crystal, space group, system, functional, result, measured
tetragonal Cu2 Ni1 Sn1, P4/mmm, -, rMS-RPBEl, DOS near E_F (about ±0.2 eV) 0.435 states/eV per atom; average Fermi velocity 7.151 10⁵ m/s, -
Mo1 S2 Se2 Ta1, -, "sheet, +4% uniaxial strain along a shortest lattice vector", DFT-HSE06, DOS near E_F (about ±0.2 eV) 0.227 states/eV per atom; strain energy 16.22 meV/atom; uniaxial stress (tension positive) 4.153 N/m, -
tetragonal Al4 C5 Ta1, I4/m, -, DFT (LDA), DOS near E_F (about ±0.2 eV) 0.486 states/eV per atom, -
orthorhombic Co2 Fe2 Mn3, Fmmm, "+2.4% uniaxial strain along [001], other dimensions held", DFT-r2SCAN, DOS near E_F (about ±0.2 eV) 0.620 states/eV per atom; near-E_F spin polarization -51.87 %; largest on-site spin moment 3.726 Bohr magnetons; strain energy 5.872 meV/atom; longitudinal stress in uniaxial tension (+) or compression (−) 6.036 GPa, -
orthorhombic Ca2 Ga4 Na1, Immm, -2.25% biaxial strain in the (100) plane, WC, DOS near E_F (about ±0.2 eV) 0.538 states/eV per atom, -
tetragonal Al4 Co5 Ga1, P4/mmm, -, DFT-r2SCAN, DOS near E_F (about ±0.2 eV) 0.442 states/eV per atom; modulus of rigidity (Hill average) 129.8 GPa; VRH Young's modulus 320.0 GPa; elastic modulus C11 331.5 GPa; elastic modulus C12 133.8 GPa; elastic modulus C13 133.6 GPa, -
Cd3SbBr3, Pm-3m, -, sX-LDA, DOS near E_F (about ±0.2 eV) 0.100 states/eV per atom, -
hexagonal Cu1 Ni5, P-6m2, -, PBEsol+SOC, DOS near E_F (about ±0.2 eV) 1.703 states/eV per atom; largest on-site spin moment 0.634 Bohr magnetons; maximum absolute local orbital moment 0.049 Bohr magnetons, -
Zr2GeC MAX phase, -, -, DFT-HSE06, DOS near E_F (about ±0.2 eV) 0.277 states/eV per atom, -
orthorhombic Co2 Mo3 Ni2 Ta1, Fmm2, -, DFT-PBEsol, DOS near E_F (about ±0.2 eV) 0.764 states/eV per atom, -
Au2Sn3, P63/mmc, -, DFT-r2SCAN, DOS near E_F (about ±0.2 eV) 0.415 states/eV per atom, -
cubic Cr1 Ru3, Pm-3m, -, BEEF-vdW, DOS near E_F (about ±0.2 eV) 1.165 states/eV per atom; average Fermi velocity 4.111 10⁵ m/s; modulus of rigidity (Hill average) 157.3 GPa; VRH Young's modulus 397.7 GPa; elastic modulus C11 412.1 GPa; elastic modulus C12 215.3 GPa, -
CsCl-type RhIn, Pm-3m, +0.5% uniaxial strain along [111], DFT-PBEsol, DOS near E_F (about ±0.2 eV) 0.610 states/eV per atom; average Fermi velocity 3.806 10⁵ m/s; strain energy 0.262 meV/atom; longitudinal stress in uniaxial tension (+) or compression (−) 1.110 GPa, -
1T-PdSe2, -, "+2% uniaxial strain along [1-100], other dimensions held", DFT-r2SCAN, DOS near E_F (about ±0.2 eV) 0.377 states/eV per atom; average Fermi velocity 4.840 10⁵ m/s; strain energy 3.529 meV/atom; longitudinal stress in uniaxial tension (+) or compression (−) 2.751 GPa, -
hexagonal Mo1 N5 W4, P-6m2, -, DFT-PBEsol, DOS near E_F (about ±0.2 eV) 0.518 states/eV per atom, -
hexagonal Cr1 S1, P6_3/mmc, +2.4% biaxial strain in the (0001) plane, DFT-PBEsol, DOS near E_F (about ±0.2 eV) 0.771 states/eV per atom; average Fermi velocity 2.881 10⁵ m/s; largest on-site spin moment 2.424 Bohr magnetons; MCA energy (positive for easy-axis anisotropy) -0.024 meV/atom; magnetocrystalline anisotropy constant K (K > 0 for an easy axis) -0.283 MJ/m³; orbital magnetic moment μ_L of the most magnetic species -0.017 Bohr magnetons, "unstrained Cr1 S1 (C2/c): ordered moment 3.4 μB (for Cr, 77 K)"